We ran optB88-vdW on ScRhSe (F-43m) (remark: without LO-TO splitting) and found that its highest-frequency Γ mode without LO–TO splitting is 216 cm^-1.
When LaYCo (Immm, no. 71) (+0.8% uniaxial strain along [100]) is calculated with DFT (PBEsol) (remark: without LO-TO splitting), the highest-frequency Γ mode without LO–TO splitting is 187 cm^-1.